LAK on r²SCAN geometries predicts that a Ga atom (bonded to 4 O at 1.82 to 1.88 Å) (the highest in coupling of 3 such) in amorphous Ga-Zn oxide (Ga:Zn = 1:1) (defect-free, quenched sample 4) (remark: such values missed their lab check; a learned potential made the glass) has a quadrupole coupling C_Q of ⁷¹Ga of 13.4 MHz.
r²SCAN+rVV10 gives the band of the C-H stretch of CH bonded to two C and Hf (5 modes per cell) at the reacting site before the step O-Hf(C5H5)(NMe2)(OH)* + H2O → O-Hf(C5H5)(OH)2* + HNMe2 (earlier: HfCp(NMe2)3 binds at O-H and loses NMe2 as HNMe2, then H2O replaces the grafted group's NMe2 with OH, releasing HNMe2) on α-cristobalite SiO2(101) with 4.9 single silanols per nm² (1.6 nm² cell) (remark: such values missed their lab check in r2SCAN+rVV10) a harmonic wavenumber of the band's lowest mode of 3199 cm-1 and a harmonic wavenumber of the band's highest mode of 3229 cm-1.
B3LYP-D4/C-PCM gives the GeF3-NH2 + HF reaction in water (Ge–N cleavage, cluster model of an oxidized Ge nitride surface) (3 extra explicit H2O, [etchant] = 1 M, associative pathway) (remark: this method missed its lab check) a Gibbs energy rise at 25 °C (between the two points that set ωB97M-V's barrier) of 92.6 kJ/mol.
ωB97M-V/C-PCM//B3LYP-D4 gives the aqueous-phase reaction of F⁻ with SiH2(SiH3)-SiH3 (Si cluster model) that breaks the Si-Si bond (2 extra explicit H2O, [etchant] = 1 M, associative pathway) (remark: this method missed its lab check) a Gibbs energy of the reactant complex relative to the separated reactants (25 °C) of 30.9 kJ/mol, a Gibbs energy of the first transition state relative to the separated reactants (Si-F forms, 25 °C) of 45.9 kJ/mol, a Gibbs energy of the first intermediate relative to the separated reactants (adduct, 25 °C) of 36.4 kJ/mol, a Gibbs energy of the second intermediate relative to the separated reactants (with the bond broken and a new group on the center, 25 °C) of 68.2 kJ/mol, a Gibbs energy of the third transition state relative to the separated reactants (Si-O forms and H transfer, 25 °C) of 73.7 kJ/mol and a Gibbs energy of the product complex relative to the separated reactants (25 °C) of -41.7 kJ/mol.
optB88-vdW//rev-vdW-DF2 predicts that Mo(PF3)3 adsorbed on Si-terminated Mo5Si3(110) (remark: the same calculation in rev-vdW-DF2 missed its lab check) has a formation energy (against Mo(s), HF(g), PH3(g) and H2(g)) of -7.62 eV.
rev-vdW-DF2 gives Co(iPr-amd)2 adsorbed on Co/Si-terminated CoSi(100) precovered with 5.1 Cl per nm² (1.56 nm² cell, iPr-amd: N,N'-diisopropylacetamidinate) (remark: includes a transfer of charge that depends on the cell, and is probably overstated) a longest Co-C bond length within the adsorbate of 2.36 Å, a longest C-C bond length within the adsorbate of 1.53 Å, a longest Co-N bond length within the adsorbate of 1.91 Å and a longest C-N bond length within the adsorbate of 1.46 Å.
HSE06 ΔSCF on r²SCAN geometries predicts that Be at the C position in 4H-SiC (4H polytype, charge -2, on the C site with 4 Si at 1.89 Å, atom: C with 4 Si at 1.84 to 1.91 Å, 3.1 Å from the defect) (remark: such values missed their lab check; metastable, as the same atoms form a lower defect) has a core-level C 1s binding-energy shift (relative to the same site in the perfect crystal) of -0.99 eV and a core-level C 1s binding-energy shift (relative to the mean over C's sites in the perfect crystal) of -0.97 eV.
HSE gives La on Al's site next to interstitial Cu in α-Al2O3 [R-3c] (charge 0, spin 1/2, about C1 symmetry, nucleus: Al with 6 O at 1.77 to 2.11 Å, 4.08 Å from the atom with the most spin) (remark: this charge is never the stable one; the isotropic part lacks core polarization) a principal ²⁷Al hyperfine value (smallest in size) of 31.0 MHz, a principal ²⁷Al hyperfine value (middle in size) of 31.2 MHz and a principal ²⁷Al hyperfine value (largest in size) of 35.8 MHz.
HSE predicts that interstitial C near the interface of SiO2 on 4H-SiC(1-100) (6.2 Å into the 4H-SiC from interface 2, bonded to 1 C + 2 Si at charge +2, bonded to 4 Si at charge -2) (remark: one site in one model) has a net spin moment (charge state +1) of 1 μB, a length of the C atom's shortest bond, to C (charge state +1) of 1.302 Å, an intrinsic atomic orbital (IAO) charge of the C atom (charge state +1) of -0.40 e and a largest Hirshfeld spin of one atom, on C (charge state +1) of 0.35 μB.
HSE gives Rh at the Ga position in beta-Ga2O3 (charge +1, spin 1/2, on the Ga site with 6 O at a mean 2.00 Å, about Cs symmetry, nucleus: Ga with 4 O at 1.82 to 1.88 Å, 3.36 Å from the atom with the most spin, mean of 2 alike) a net spin on the atom (in its Voronoi cell) of -0.001 electrons, a net s spin on the atom (in its PAW sphere) of -0.001 electrons, a net p spin on the atom (in its PAW sphere) of -0.002 electrons and a net d spin on the atom (in its PAW sphere) of 0.001 electrons.
r²SCAN+rVV10 gives a 10-cation-layer free-standing slab of F-43m zinc blende GaN bounded by (110) faces (orientation referred to a 4.5 Å × 4.5 Å × 4.5 Å cell, 2×2 periodic cell, after adsorption of 3 HF per 57 Å² on each face) (remark: not checked against measurements) a mean bond length in cation layer 1 (counted from the surface, mean of both faces) of 1.882 Å, a mean bond length in cation layer 2 (counted from the surface, mean of both faces) of 1.946 Å, a mean bond length in cation layer 3 (counted from the surface, mean of both faces) of 1.950 Å, a mean bond length in cation layer 4 (counted from the surface, mean of both faces) of 1.948 Å and a mean bond length in cation layer 5 (counted from the surface, mean of both faces) of 1.948 Å.
r²SCAN gives an O atom (bonded to 1 In, 1 Ga and 1 Zn; 3.44 Å from the defect) at an O vacancy holding one H (charge -1; as H on metal; the missing O was bonded to 2 In, 1 Ga and 1 Zn; nearest metals Ga at 2.1 Å, In at 2.1 Å, Zn at 2.5 Å, In at 2.5 Å and In at 3.6 Å) in amorphous In-Ga-Zn-O (In:Ga:Zn = 3:2:1) (remark: not checked against measurements; a learned potential made the glass; metals trap two of the electrons, and in HSE06 such forms are almost never as stable as charge +1; includes a lasting rearrangement of the glass; without the cell's charged background, about 0.2 eV higher per unit of positive charge; with the core hole its sign may differ) an initial-state O 1s binding-energy shift (relative to its element's mean in the defect-free film) of -0.21 eV and an initial-state O 1s binding-energy shift (relative to the same atom without the defect) of -0.09 eV.
r²SCAN + harmonic transition-state theory predicts that an N(Si)2 dangling-bond defect near the Si(001)/Si3N4 interface (1.6 Å into the amorphous Si3N4 from interface 1, total charge 0, reaction: N-H → bare N + H in a nearby bond) (remark: one path at one site in one model; the bonds that change differ from those named; only H's modes are counted; no tunnelling; not checked against measurements) has a kinetic isotope effect on the forward rate, hydrogen over deuterium (at 125 °C) of 5.8 and a kinetic isotope effect on the forward rate, hydrogen over deuterium (at 400 °C) of 2.9.
ωB97M-V/SMD//B3LYP-D4 predicts that HF-induced Si–H bond rupture in SiH2(OH)-H in aqueous media (3 extra explicit H2O, [etchant] = 1 M, associative pathway) (remark: this method missed its lab check) has a Gibbs energy of the reactant complex relative to the separated reactants (25 °C) of 19.4 kJ/mol, a Gibbs energy of the intermediate relative to the separated reactants (adduct, 25 °C) of 55.2 kJ/mol, a Gibbs energy of the second transition state relative to the separated reactants (Si-H breaks and H transfer, 25 °C) of 64.2 kJ/mol and a Gibbs energy of the product complex relative to the separated reactants (25 °C) of -80.4 kJ/mol.
PBE0-D3(BJ)/SMD//B3LYP-D4 predicts that the aqueous oxidation of the Si-H bond of Si(CH3)3-H (a cluster model of hydrogen-rich SiC or SiCO) by H2O2 (3 further explicit waters, etchant at 1 mol/L, one-step oxidation) (remark: this method missed its lab check; B3LYP-D4 and ωB97M-V disagree, so the saddle may be misplaced) has a Gibbs energy barrier at 25 °C (largest rise from the reactants or any minimum reached first) of 130.1 kJ/mol and a log10 of the Eyring rate per bond in s⁻¹ (25 °C, 1 mol/L of etchant) of -10.0.
r²SCAN gives an O atom (bonded to 2 In and 2 Zn; 2.78 Å from the defect) at interstitial H (charge +1; as a hydroxyl; nearest metals Zn at 2.5 Å, In at 2.6 Å, Zn at 2.6 Å, Zn at 2.6 Å and In at 3.0 Å) in amorphous In-Zn-O with In:Zn = 1:2 (remark: such values missed their lab check; a learned potential made the glass; includes a lasting rearrangement of the glass) a quadrupole coupling C_Q of ¹⁷O of -2.38 MHz and a field-gradient asymmetry η of 0.71.